- Li2Ni2Ga2Si (R-3m, No. 166), (0001) surface plane, spin-restricted: GGA-PBEsol surface formation energy 0.70 J/m²
- zinkosite (ZnSO4), (0 1 1) surface plane: r²SCAN surface formation energy 0.50 J/m²
- Cr2NbO3 (P4/mmm), (212) surface: r²SCAN surface formation energy 1.72 J/m²
- NaLi4Mg4Zn5BeAl5Te20 (P1, No. 1), (4 -2 3) surface plane: r²SCAN surface formation energy 0.36 J/m²